- the reaction Mo(cyclo[CCHCHCHCH])(CO)2(NO)* → Mo(CO)2(NO)* + cyclo[CCHCHCHCH]* on Mo(110): RPBE//rev-vdW-DF2 (remark: this method puts whole depositions too far uphill; a ligand is bound by another atom than usual) reaction energy E_rxn, non-interacting separate adsorbates -0.18 eV
- reaction AlH(N(CH3)3)* → Al(N(CH3)3)* + H* on Al-terminated Al3Ti(110): rev-vdW-DF2 (remark: this method puts whole depositions too far uphill) reaction energy E_rxn, non-interacting separate adsorbates 0.15 eV
- α-cristobalite SiO2(101) surface with 4.9 single silanols/nm², etch step (*O)3Sn(OH) + HF(g) + H2O(g) → (*O)3SnF + H2O(g) + H2O(g) (HF replacing OH, with H2O as the proton's relay; Sn in place of the reacting Si atom), in-plane cell area of 1.63 nm²: HSE06-D3(BJ)//r²SCAN+rVV10 (remark: not checked against measurements) reaction energy from separated reactants to separated products -0.09 eV, ΔE_rxn from isolated reactants to adsorbed products (before desorption) -1.40 eV, E_des (both gaseous products together) 1.31 eV
- the reaction Ti(NH2)Br2* → TiBr2* + NH2* on N/Ti-terminated TiN(100): RPBE//rev-vdW-DF2 (remark: this method puts whole depositions too far uphill) reaction energy E_rxn, non-interacting separate adsorbates 1.05 eV
- hydroxylated monoclinic ZrO2(-111), with 4.5 bridging OH per nm², reaction O-H* + O-Zr(NMe2)3* → (O)2Zr(NMe2)2* + HNMe2 (later ligand exchange; following O-H* + Zr(NMe2)4 → O-Zr(NMe2)3* + HNMe2; the grafted Zr is bonded to two O of the surface), 1.33 nm² cell: HSE06-D3(BJ)//r²SCAN+rVV10 (remark: not checked against measurements) reaction energy to separated products at the most favorable site found 0.90 eV, surface reaction energy excluding product desorption 0.66 eV
- dissociation of adsorbed CH2N into adsorbed HCN and H on Rh(111): rev-vdW-DF2 (remark: not checked against measurements) reaction energy E_rxn, non-interacting separate adsorbates 0.14 eV
- clean (110) surface of InP, reaction Be (adatom) + In (top layer) → Be (top layer) + In (adatom) (an adatom's exchange into the top layer), surface supercell of 1.47 nm²: r²SCAN+rVV10 (remark: not checked against measurements) reaction energy -1.24 eV
- the reaction Ru(CH3C(O)CHC(CH2)O)(acac)* → Ru(acac)* + CH3C(O)CHC(CH2)O* on Ru(10-11), acac: acetylacetonate: RPBE//rev-vdW-DF2 (remark: this method puts whole depositions too far uphill; close to its periodic image, so may depend on the cell's size) reaction energy E_rxn, non-interacting separate adsorbates -0.89 eV
- the reaction Me-amd* → CH3CNCH3* + CH3N* on Ru/Si-terminated CsCl-type RuSi(110), Me-amd: N,N'-dimethylacetamidinate: RPBE//rev-vdW-DF2 (remark: not checked against measurements) reaction energy E_rxn, non-interacting separate adsorbates 0.13 eV
- loss of the CH3C(CH2)(CH3)N ligand from Ta(CH3C(CH2)(CH3)N)* to give Ta* + CH3C(CH2)(CH3)N* on the Al termination of Al3Ta(110): optB88-vdW//rev-vdW-DF2 (remark: this method puts whole depositions too far uphill) reaction energy E_rxn, non-interacting separate adsorbates 0.99 eV
- the reaction SiCl2I2* → SiClI2* + Cl* on Si-terminated tetragonal MoSi2(112): rev-vdW-DF2 (remark: not checked against measurements; an adsorbate has partly split) reaction energy E_rxn, non-interacting separate adsorbates -1.28 eV
- otherwise Cl-terminated Si(001)-(2×1), reaction H* + H* → H2(g) (recombinative desorption) at the two atoms of one dimer (Ge-H and Ge-H), surface supercell of 2.36 nm²: rev-vdW-DF2//r²SCAN+rVV10 (remark: not checked against measurements) reaction energy to the separated products 1.18 eV, surface reaction energy excluding product desorption 1.07 eV, E_des (product) 0.11 eV